1. decomposition of adsorbed MoF₅ to adsorbed MoF₄ and adsorbed F on silicon-terminated Mo₃Si(110) with 17.7 preadsorbed silicon atoms per square nanometer, slab area 1.35 × 10⁻¹⁴ cm² per cell: optB88-vdW//rev-vdW-DF2 (remark: the same calculation in rev-vdW-DF2 missed its lab check on clean surfaces' barriers; the barrier may be too high, as the path starts above the reactants' lowest state; the surface itself rearranges; the search may have missed a lower arrangement of the layer; the barrier may be too low, as DFT didn't follow the whole path) ETS − E(gas-phase reactant) -1.76 eV, ΔETS relative to the clean surface (gas-phase reference for both) 0.94 eV
2. In dangling bond (backed by two P and one O) with Si in place of the In near the interface of Al2O3 on In-terminated InP(001), 0.3 Å inside InP from interface 2, where its bottom cation-terminated (001) surface meets Al₂O₃: TASK (remark: one site in one model; one charge is only metastable; the defect moves or rebonds away from this site; the same calculation in HSE06 missed its lab check) Fermi level position above the InP VBM where the stable charge state changes between +1 and -2 1.90 eV
3. bare (110) surface of InAs, etch step PF3(g) → F (on 1 In) + PF2 (on 1 As) (PF3 breaking its P-F bond), simulation box with 1.57 nm² in-plane area: transition-state theory on r2SCAN+rVV10 (remark: not checked against measurements; the saddle may be that of another motion) log base 10 of the number of barrier crossings per second per open site from the gas at 25 °C and 1 Torr -3.4, log base 10 of the number of barrier crossings per second per open site from the gas at 250 °C and 1 Torr -1.3, log base 10 of the number of barrier crossings per second per open site from the gas at 600 °C and 1 Torr 0.0, log10 k (k in s⁻¹, reaction from the adsorbed state, 25 °C) 0.9, log10 k (k in s⁻¹, reaction from the adsorbed state, 250 °C) 5.7, log10 k (k in s⁻¹, reaction from the adsorbed state, 600 °C) 8.2
4. α-cristobalite SiO2(101) with 4.9 single silanols per nm², reaction O-H* + Al(OiPr)3 → O-Al(OiPr)2* + iPrOH (first ligand exchange), 1.63 nm² cell: HSE06-D3(BJ)//r2SCAN+rVV10 with a ωB97M-V cluster correction (remark: not checked against measurements) reactant Ead (negative for exothermic adsorption) -2.16 eV, reaction energy from separated reactants to separated products -1.77 eV, ΔE_rxn from separated reactants to products still adsorbed on the surface -2.68 eV, volatile by-product desorption energy 0.92 eV
5. gas-phase ligand exchange TiHCpCl2 + SiH4 → TiH2CpCl + SiH3Cl: CCSD(T)//ωB97X-D3(BJ) (remark: not checked against measurements; the saddle lies below the separated products; its basis overbinds saddles with such heavy atoms, so the barrier is probably too low) activation enthalpy at 298 K relative to the separated reactants on the singlet surface 87.9 kJ/mol
6. In-Ga-O in the amorphous phase (In:Ga at. ratio 2:1), O atom (neighbours In at 2.10 Å (which has 5 O), In at 2.12 Å (6 O), In at 2.13 Å (5 O), In at 2.56 Å (6 O); 2.59 Å from the defect) at interstitial H (charge -1; as H on metal; nearest metals Ga at 1.5 Å, In at 2.5 Å, Ga at 2.6 Å, Ga at 3.1 Å and In at 3.4 Å): r²SCAN (remark: such values missed their lab check; a learned potential made the glass; usually not the lowest form at this charge; includes a lasting rearrangement of the glass) ¹⁷O NMR quadrupolar coupling parameter C_Q 3.65 MHz, quadrupolar asymmetry 0.11
7. Ru(0001) surface with a 1/4 ML p(2×2) oxygen adlayer in hcp hollow sites, W atom (bonded to O and 4 Cl, and to O of the surface) of intact adsorbed WOCl4, adsorption density 0.99 nm⁻²: r2SCAN ΔSCF on r2SCAN+rVV10 geometries (remark: not checked against measurements; at best metastable, as a reacted form is lower; less sure for a transition metal in a compound) W 4f7/2 CLS after adding the surface's pre-adsorption work function (ref. W bonded to O and 4 Cl in WOCl₄ gas) -4.35 eV, initial-state part of the W 4f7/2 shift (relative to W bonded to O and 4 Cl in gaseous WOCl4, after adding the adsorbate-free surface's work function) -1.17 eV, final-state (screening) part of the W 4f7/2 shift (relative to W bonded to O and 4 Cl in gaseous WOCl4, after adding the adsorbate-free surface's work function) -3.18 eV
8. adsorbed BCl₃ on clean NiO(100), adsorbed without dissociation, 0.73/nm²: r2SCAN+rVV10 (remark: no Hubbard U) total Bader charge summed over the adsorbate atoms, net of nuclear charge 0.10 e, adsorption-induced vacuum level shift 0.66 eV, absolute Hirshfeld spin moment of the adsorbate 0.05 Bohr magnetons
9. silver interfacial diffusion at the coincidence-lattice interface of Rh(111) against Al-terminated Al₂O₃(0001) in its α phase, 3:1 surface unit cells, twist angle 30°, in-plane strain in Al₂O₃ of -2.2% and -2.2%: RPBE (remark: the same calculation in r2SCAN missed its lab check; an idealized interface; the cell's two interfaces act on each other across the thin layer) Em of the Ag–vacancy complex on Rh sites, ∥ [1̄01] 1.60 eV, Em of the Ag–vacancy complex on Rh sites, ∥ [12̄1] 1.60 eV
10. CCCHCC* dissociation into CCHCC* and C* on the Al/Ru-terminated RuAl(110) surface: optB88-vdW//rev-vdW-DF2 (remark: not checked against measurements) ΔE_rxn (species adsorbed separately) -0.21 eV
11. gas-phase reaction RuO(NH₂)₂F₂ + NH₃ → RuO(NH₂)₃F + HF: PBE0-D3(BJ)//ωB97X-D3(BJ) (remark: the same calculation in ωB97M-V missed its lab check on transition metals' reaction enthalpies) enthalpy change of the reaction at 298 K -3.1 kJ/mol
12. antipolar orthorhombic (Pbca) Hf0.5Zr0.5O2 with Sc on 12.5% of the cation sites and compensating vacancies on 3.12% of the O sites, clamped to the polar phase's (001) plane at -2% biaxial strain, in its own lowest orientation, one quasi-random Hf14Zr14Sc4O62 cell: r²SCAN (remark: not checked against measurements) calculated E_gap (counting any defect levels) 4.19 eV
13. In-Zn-O in the amorphous phase (In:Zn at. ratio 5:1), In atom (neighbours O at 2.10, 2.12, 2.16, 2.18 and 2.22 Å; nearest metal In at 3.07 Å; 2.37 Å from the defect) at an O vacancy with one H 3.6 Å away (charge 0; as H on metal; the missing O was bonded to 4 In; the metals nearest to the vacant site are In at 2.0 Å, In at 2.2 Å, In at 2.4 Å, In at 2.5 Å and In at 3.5 Å): r²SCAN (remark: not checked against measurements; a learned potential made the glass; it may ionize in a larger cell; this method's Ga and In couplings were 30 to 70% too small in two measured radicals; the isotropic part lacks core polarization; this form is never the stable one in HSE06) isotropic hyperfine interaction with the indium-115 nucleus 143 MHz, ¹¹⁵In A-tensor principal value (smallest by absolute value) 140 MHz, ¹¹⁵In A-tensor principal value (middle by absolute value) 140 MHz, ¹¹⁵In hyperfine coupling tensor principal component (largest in magnitude) 147 MHz
14. Rh substituting for one Nb atom at a depth of 0.7 Å in Si-terminated NbSi₂(101̄2): BEEF-vdW on rescaled rev-vdW-DF2 geometries (remark: the same calculation in rev-vdW-DF2 missed its lab check on pure metals) substitution energy of Rh for Nb relative to bulk Rh and bulk Nb -0.36 eV, energy of the impurity at this site relative to the same kind of site 4.1 Å deep (negative means more stable here) -1.22 eV
15. CH₂CHCH₂* + O* → CH₂CHCH* + OH* step on the (111) surface of Pt: harmonic transition-state theory on RPBE//rev-vdW-DF2 common logarithm of the rate constant of the forward reaction in s⁻¹ per site, at 200 °C and unit coverages -0.6, common logarithm of the rate constant of the forward reaction in s⁻¹ per site, at 300 °C and unit coverages 1.9, common logarithm of the rate constant of the forward reaction in s⁻¹ per site, at 400 °C and unit coverages 3.7, log10(k_rev/s⁻¹) at 300 °C, per site at unit coverages 2.9
16. β-Ga2O3 (C2/m), Li on Ga's site next to Sn on Ga's site, charge +1, spin 1, on the Ga site with 4 O at a mean 1.84 Å and the Ga site with 6 O at a mean 2.00 Å, about Cs symmetry, nucleus: Ga with 4 O at 1.82 to 1.86 Å, 3.3 Å from the atom with the most spin: r2SCAN on HSE06 geometries (remark: the isotropic part lacks core polarization; in a test radical the isotropic part was over 25% off the all-electron value) ⁶⁹Ga isotropic hyperfine coupling -20.2 MHz, ⁶⁹Ga anisotropic hyperfine parameter b (A∥ = a + 2b) 0.53 MHz
17. a regular Si atom (as a self-trapping site) near the interface of amorphous HfO2 on amorphous SiO2, 2.9 Å into the amorphous SiO2 from interface 1, at a site bonded to 4 O: HSE06 (remark: one site in one model; a nearby site is lower; not converged with the cell's size; this method missed its lab check) effective correlation energy U for defect charge q = -1 -0.60 eV
18. bare Pd(111) surface, Zn atom (in C2H5Zn; bonded to C, and to 3 Pd of the surface) of the adsorbed product of the step ZnEt2 → ZnEt* + Et*, adsorption density 0.95 nm⁻²: r2SCAN ΔSCF on r2SCAN+rVV10 geometries (remark: its lab check passed, but had no case like this; its calibration, in a metal, may not carry over; the product may have lower forms) binding energy of the Zn 2p3/2 photoemission line (zero at the Fermi level, calibrated using one measured line) 1020.72 eV
19. aqueous [Pt(SO4)2(H2O)2]²⁻, square planar, singlet, ligand bound by 2 sulfuryl O; ligand, in any protonation state: sulfate: B3LYP-D4/C-PCM with no outer waters oxygen–hydrogen bond length for the most positive hydrogen 0.973 Å, zero-point energy 226.3 kJ/mol, platinum coordination number (CN) 4
20. hydroxylated α-Al2O3(0001), with 15.3 bridging OH per nm², O atom (in C4H10AlO; bonded to C and Al; accepting an H bond from O) of the adsorbed product of the step O-AlEt2* + H2O2 → O-AlEt(OEt)* + H2O (earlier: AlEt3 monomer binds at O-H and loses Et as C2H6), coverage 0.73 per nm²: HSE06 ΔSCF on r2SCAN+rVV10 geometries (remark: its lab check passed, but had no case like this; the product may have lower forms) EB(O 1s) (adsorbate-free surface E_vac = 0, calibrated to one experimental line) 535.16 eV, O 1s binding energy shift relative to the substrate peak 1.01 eV
21. amorphous oxide with a metal composition of In:Ga:Zn = 3:2:1, O atom (bonded to 2 In and 2 Ga; to 1 In and 2 Ga without the defect; 3.26 Å from the defect) at an O vacancy holding one H (charge -1; as H on metal; the missing O was bonded to 1 In, 1 Ga and 1 Zn; nearest metals In at 1.9 Å, Ga at 2.0 Å, Zn at 2.4 Å, In at 2.5 Å and Ga at 3.0 Å): r²SCAN (remark: not checked against measurements; a learned potential made the glass; it may ionize in a larger cell; metals trap two of the electrons, and in HSE06 such forms are almost never as stable as charge +1; includes a lasting rearrangement of the glass; without the cell's charged background, about 0.2 eV higher per unit of positive charge; with the core hole its sign may differ) initial-state oxygen 1s core-electron binding energy minus its mean value in the film without defects 0.15 eV, change in the atom's initial-state O 1s binding energy on introducing the defect 0.24 eV
22. Ru2Al3 (I4/mmm), La on Al's site, the lowest of the inequivalent sites, rich limits set by the pure elements or spontaneous vacancies, ignoring other compounds: r²SCAN (remark: not checked against measurements) defect formation energy of dissolved La, Ru-rich chemical potentials, bulk La reference 2.24 eV, defect formation energy of dissolved La, Al-rich chemical potentials, bulk La reference 3.52 eV
23. zinc-blende BP (F-43m), F on P's site, charge -1, 1 unpaired electron, F relaxed off the site: PBEsol (remark: from a small supercell, whose images affect the defect strongly) d(F–B) for the nearest B atom among the neighbours of F and of its original site 1.44 Å, F–B stretching force constant for the nearest B among the neighbors of F and of its initial site 15.8 eV/Å², d(F–B) for the 2nd–3rd closest B neighboring F or its starting site 2.42 Å, F–B stretching force constant for the 2nd to 3rd nearest B atoms among the neighbors of F and of its initial site 0.0 eV/Å², d(F–B) for the 4th closest B atom among the neighbours of F and of its initial site 2.51 Å, k_stretch(F–B) for the 4th closest B to F among those adjacent to it or to its initial site 1.5 eV/Å²
24. bare W(110) surface, surface W atom (bonded to 10 W, and to N of the adsorbate; level with the adsorbate-free surface's top heavy atom; one of 2 alike) beside the adsorbed product of the step N2H4 → NHNH2* + H* (N2H4 dissociates at a bond to H), adsorption density 0.88 nm⁻²: RPBE ΔSCF on r2SCAN+rVV10 geometries (remark: its lab check passed, but had no case like this; the product may have lower forms) binding energy of the W 4f7/2 photoemission line (zero at the Fermi level, calibrated using one measured line) 31.22 eV, W 4f7/2 binding energy shift relative to the substrate peak -0.17 eV